Formula	Space group	System	Method	Remark	Calculated band gap Eg [eV]	experiment
NbPt2	Immm	-	LDA (VWN)	-	0.0	-
LaIrAl	Pnma	(010) surface, film thickness 8.5 Å	HSE06	-	0.0	-
Ti3N4 (trititanium tetranitride)	Pnma	-	PBEsol	doubtful: the gap is so narrow that the bands may be crossed or inverted	0.1	Ti3N4 (phase not stated): optical gap = 0.93 eV
InGa3Al2N6	P31m	-	N12-SX	-	3.6	-
WIrRh3Ni3	P-4m2	-	PBEsol	-	0.0	-
zinc blende aluminium arsenide	-	(110) surface, film thickness 10.0 Å	SCAN	-	1.1	bulk AlAs (F-43m): band gap = 2.16 eV (approximate)
Ni5Cu	P-6m2	-	HSE06	-	0.0	-
KSnBr3 (potassium tin tribromide)	Cmcm	-	HISS	-	3.0	-